Computed values

BaCa₂F₈ in C2/m; DFT-r2SCAN; volume 14.7 Å³ per atom
K3PuCl6 in R-3; r2SCAN+U; energy above hull 27 meV/atom; density 2.72 g/cm³
Li₂CdSiO₄ in Pmn2₁; DFT-r2SCAN; hole mass (along c) 1.2 m_e; hole mass (along a) 4.0 m_e; hole mass (along b) 16 m_e
lithium cyanide (LiCN) in Pnma; DFT-r2SCAN; distance to the next valence band 0.00 eV